W impurity in a Σ5(001) twist boundary of FCC Rh, taking the place of rhodium atoms, 1.38 solute atoms per square nanometre by PBEsol + Landauer transport (remark: the same calculation in r2SCAN missed its lab check on pure metals' clean boundaries; may not be converged) => ΔRA relative to the clean boundary 0.041 fΩ m², RA product 0.462 fΩ m², mean electron reflectivity 52.2 %, specific Landauer conductance (per unit area) 1.131 ×10¹⁵ S/m²
Cu-decorated Σ9 (114)[11̄0] symmetric tilt grain boundary in bcc W, taking the place of tungsten atoms, 2.35 solute atoms per square nanometre by LAK + Landauer transport (remark: the same calculation in r2SCAN missed its lab check on pure metals' clean boundaries; the functionals differ widely on the added resistance; may not be converged) => ΔRA relative to the clean boundary -0.040 fΩ m², RA product 1.50 fΩ m², mean electron reflectivity 53.5 %, specific Landauer conductance (per unit area) 0.3562 ×10¹⁵ S/m²
Ti impurity in a Σ5(001) twist boundary of FCC Cu, taking the place of copper atoms, 1.56 solute atoms per square nanometre by r²SCAN + Landauer transport (remark: this method missed its lab check on pure metals' clean boundaries; what a magnetic solute adds depends strongly on the functional; the functionals differ on the solute's moment; may not be converged) => ΔRA relative to the clean boundary 0.252 fΩ m², RA product 0.410 fΩ m², mean electron reflectivity 31.2 %, specific Landauer conductance (per unit area) 0.7616 ×10¹⁵ S/m²
Ru-on-Mo substitutional defect at a C11b MoSi₂ (112)/[11̄0] symmetric tilt boundary, 1.22 at/nm² of solute by LAK + Landauer transport (remark: the same calculation in r2SCAN missed its lab check on pure metals' clean boundaries; the functionals differ widely on the added resistance; may not be converged; sensitive to the cell, as the crystal has few channels) => ΔRA relative to the clean boundary 3.8 fΩ m², RA product 20.2 fΩ m², mean electron reflectivity 70.1 %, specific Landauer conductance (per unit area) 0.03474 ×10¹⁵ S/m²
Ti at the Σ13 (510)[001] symmetric tilt grain boundary in fcc Al, substituting for Al, 2.46 solute atoms per nm² by r²SCAN + Landauer transport (remark: this method missed its lab check on pure metals' clean boundaries; may not be converged) => ΔRA relative to the clean boundary 0.226 fΩ m², RA product 0.524 fΩ m², mean electron reflectivity 43.3 %, specific Landauer conductance (per unit area) 0.8266 ×10¹⁵ S/m²
W substituting for Ni at the Σ5 (210)[001] symmetric tilt grain boundary in CsCl-type NiAl, 1.36 solute atoms per nm² by LAK + Landauer transport (remark: the same calculation in r2SCAN missed its lab check on pure metals' clean boundaries; may not be converged) => ΔRA relative to the clean boundary 0.239 fΩ m², RA product 1.09 fΩ m², mean electron reflectivity 52.5 %, specific Landauer conductance (per unit area) 0.4816 ×10¹⁵ S/m²
Ta at the Σ = 9 (114)[11̄0] symmetric tilt grain boundary in fcc Ir, taking the place of iridium atoms, 3.19 solute atoms per square nanometre by PBEsol with spin–orbit coupling + Landauer transport (remark: the same calculation in r2SCAN missed its lab check on pure metals' clean boundaries; a lower structure may exist; may not be converged) => ΔRA relative to the clean boundary 0.162 fΩ m², RA product 0.746 fΩ m², mean electron reflectivity 59.2 %, specific Landauer conductance (per unit area) 0.7938 ×10¹⁵ S/m²
silver at the Σ7 twist grain boundary on the (0001) plane of hcp ruthenium, taking the place of ruthenium atoms, 2.26 solute atoms per square nanometre by LAK + Landauer transport (remark: the same calculation in r2SCAN missed its lab check on pure metals' clean boundaries; the solute changed the boundary's structure; may not be converged) => ΔRA relative to the clean boundary 0.049 fΩ m², RA product 0.683 fΩ m², mean electron reflectivity 53.6 %, specific Landauer conductance (per unit area) 0.7856 ×10¹⁵ S/m²
Ta substituting for Sc at the Σ3 (112)[1-10] symmetric tilt grain boundary in L12 Al3Sc, 1.22 solute atoms per nm² by r²SCAN + Landauer transport (remark: this method missed its lab check on pure metals' clean boundaries; may not be converged) => ΔRA relative to the clean boundary 0.070 fΩ m², RA product 1.85 fΩ m², mean electron reflectivity 50.9 %, specific Landauer conductance (per unit area) 0.2758 ×10¹⁵ S/m²
Mn substituting for Ti at the (131) twin boundary in C54 TiSi2, 2.74 solute atoms per nm², with a the shortest axis and c the longest by LDA + Landauer transport (remark: the same calculation in r2SCAN missed its lab check on pure metals' clean boundaries; the functionals differ widely on the added resistance; what a magnetic solute adds depends strongly on the functional; the functionals differ on the solute's moment; may not be converged; its magnetic state is unsure) => ΔRA relative to the clean boundary 0.44 fΩ m², RA product 2.38 fΩ m², mean electron reflectivity 59.7 %, specific Landauer conductance (per unit area) 0.2507 ×10¹⁵ S/m²
Sn on the Cu site at the (112)[11̄0] symmetric tilt grain boundary of θ-CuAl₂, 1.21 at/nm² of solute by LAK + Landauer transport (remark: the same calculation in r2SCAN missed its lab check on pure metals' clean boundaries; may include another fault beside the boundary; a lower structure may exist; may not be converged) => ΔRA relative to the clean boundary 0.066 fΩ m², RA product 0.678 fΩ m², mean electron reflectivity 39.8 %, specific Landauer conductance (per unit area) 0.5866 ×10¹⁵ S/m²
Ti substituting for Al at the Σ3 (111)[1-10] symmetric tilt grain boundary in CsCl-type RuAl, 1.62 solute atoms per nm² by r²SCAN + Landauer transport (remark: this method missed its lab check on pure metals' clean boundaries; the solute hardly binds there; the solute's site lies off the boundary plane; may not be converged) => ΔRA relative to the clean boundary 0.010 fΩ m², RA product 1.52 fΩ m², mean electron reflectivity 67.8 %, specific Landauer conductance (per unit area) 0.4472 ×10¹⁵ S/m²
(011)-twinned MnP-type NiSi with Si replaced by Mo at the twin boundary, 3.01 at/nm² of solute by PBEsol + Landauer transport (remark: the same calculation in r2SCAN missed its lab check on pure metals' clean boundaries; the solute hardly binds there; the solute's site lies off the boundary plane; the solute changed the boundary's structure; may not be converged) => ΔRA relative to the clean boundary 0.6 fΩ m², RA product 2.38 fΩ m², mean electron reflectivity 57.6 %, specific Landauer conductance (per unit area) 0.2420 ×10¹⁵ S/m²
Ru substituted on the Si site at the CoSi₂ (fluorite) Σ5 (310)[001] symmetric tilt boundary, 1.12 at/nm² of solute by PBEsol + Landauer transport (remark: the same calculation in r2SCAN missed its lab check on pure metals' clean boundaries; a lower structure may exist; may not be converged) => ΔRA relative to the clean boundary 0.39 fΩ m², RA product 2.62 fΩ m², mean electron reflectivity 67.9 %, specific Landauer conductance (per unit area) 0.2593 ×10¹⁵ S/m²
Sc at the Σ5 (210)[001] symmetric tilt grain boundary in bcc Mo, substituting for Mo, 1.13 solute atoms per nm² by LAK + Landauer transport (remark: the same calculation in r2SCAN missed its lab check on pure metals' clean boundaries; may not be converged) => ΔRA relative to the clean boundary 0.022 fΩ m², RA product 1.01 fΩ m², mean electron reflectivity 54.2 %, specific Landauer conductance (per unit area) 0.5348 ×10¹⁵ S/m²